r²SCAN+rVV10//rev-vdW-DF2 gives Al(CH3CH(CH2)CH3)2Cl adsorbed on the Al-terminated NiAl(100) surface (remark: the same calculation in rev-vdW-DF2 missed its lab check on binding energies) a harmonic ΔG_ads at 200 °C, 10 Pa of -1.02 eV, a harmonic ΔG_ads at 300 °C, 10 Pa of -0.73 eV and a harmonic ΔG_ads at 400 °C, 10 Pa of -0.44 eV.

r²SCAN+rVV10//rev-vdW-DF2 gives Rh(MeCp)(chd) adsorbed on Rh(100) (chd: 1,3-cyclohexadiene) (remark: the same calculation in rev-vdW-DF2 missed its lab check on binding energies; an adsorbed state has a lower form, perhaps behind a barrier) a harmonic ΔG_ads at 200 °C, 10 Pa of -0.91 eV, a harmonic ΔG_ads at 300 °C, 10 Pa of -0.64 eV and a harmonic ΔG_ads at 400 °C, 10 Pa of -0.37 eV.

rev-vdW-DF2 gives AlH2(CH2CHCH2) adsorbed on the Al-terminated Ni2Al3(10-11) surface (remark: this method missed its lab check on binding energies) a harmonic ΔG_ads at 200 °C, 10 Pa of -1.19 eV, a harmonic ΔG_ads at 300 °C, 10 Pa of -0.88 eV and a harmonic ΔG_ads at 400 °C, 10 Pa of -0.57 eV.